Computed values

Crystal & Symmetry & Method & Rigidity modulus [GPa] & Young's modulus E [GPa] \\
\hline
trigonal ScTi$_{2}$N$_{3}$ & No. 164 & r2SCAN meta-GGA & 190 & 461 \\
Ba2YMoO6 & Fm-3m & r2SCAN meta-GGA & 72 & 186 \\